1. Ta₄N₅ (space group I4/m): vdW-DF-cx (remark: doubtful: it includes the strain energy of another functional's geometry) enthalpy of formation -1.51 eV atom⁻¹
2. C₁₈H₄Cl₄As₄S₄ (space group P1̄): LDA calculated minimum direct band gap 0.861 eV
3. GaHfZr2N4 (space group P2/m), on the lattice of ScHfZr2N4: r2SCAN Debye temperature Θ_D from the average sound velocity 516.7 K
4. SnCa₂N₂ (space group C2/m): HSE06 bulk modulus 83 GPa
5. GaAlP2 (space group R3m): revTPSS average electron effective mass 0.34 m_e
6. Pb₄SSe₂Te (space group F222): r2SCAN strong-absorption edge at α = 10 × 10⁴ cm⁻¹ 1.676 eV, spectral reflectance at 589 nm 53.66 %, refractive index at 589 nm 5.796, 193 nm extinction coefficient 1.285
7. W₂TaS₄Se₂ (space group Cm): OFR2 calculated E_g 0.00 eV
8. C4H10Se (space group P1), +1.5% biaxial strain in the (010) plane: TASK directional harmonic mean hole mass ⟨1/m_h*⟩⁻¹ 4.693 m_e
9. Ti3Ga7 (space group C2/m): MACE-MPA-0 (machine-learned potential) wavenumber of the lowest-lying optical phonon at the Brillouin zone centre (negative if imaginary) 88.32 cm-1
10. CuPd₃Pt₂ (space group P4/mmm): PBEsol (remark: without LO-TO splitting) maximum zone-center phonon frequency (no LO-TO splitting) 237 cm-1
11. BiScO₄ (space group Cmmm), at a pressure of 2 GPa: DSH calculated minimum direct band gap 2.917 eV
12. W₂Ta (space group Fd3̄m): BLYP calculated E_g 0.00 eV
13. VRbS₂ (space group R3̄m): PET-OMat-S (machine-learned potential) wavenumber of the lowest-lying optical phonon at the Brillouin zone centre (negative if imaginary) 81.16 cm-1
14. PtCoRhV (space group Pmmm): PBEsol+SOC magnetic moment per atom 0.15 μB per atom
15. C₅H₃Cl₂HgI₂As (space group C2/c): rVV10 directional harmonic mean hole mass ⟨1/m_h*⟩⁻¹ 0.742 m_e
16. SnHf₂S₄Se₂ (space group P3m1): r2SCAN+D3(BJ) directional harmonic mean hole mass ⟨1/m_h*⟩⁻¹ 0.341 m_e, median photon energy of the optical transitions 5.080 eV